At the HSE06+D3 level, RaGeAs2 (C2/c) shows a cell volume per atom of 28 Å^3/atom.

At the HSE06 level, cesium magnesium fluoride (R-3m) shows a cell volume per atom of 16 Å^3/atom.

According to r2SCAN, Nd2SmGa5O12 (I41/acd) has a cell volume per atom of 12 Å^3/atom.

At the r2SCAN level, CaPr2YZn2 (P4mm) shows a cell volume per atom of 29 Å^3/atom.

At the r2SCAN level, Pt2AlO2 (P-3m1) shows a cell volume per atom of 12 Å^3/atom.

At the r2SCAN+rVV10 level, In4GaN5 (I-4) shows a cell volume per atom of 15 Å^3/atom.

According to r2SCAN, AlSnF5 (P21/c) has a cell volume per atom of 14 Å^3/atom.

At the r2SCAN+rVV10 level, Ba2PtTe (Fm-3m) shows a cell volume per atom of 32 Å^3/atom.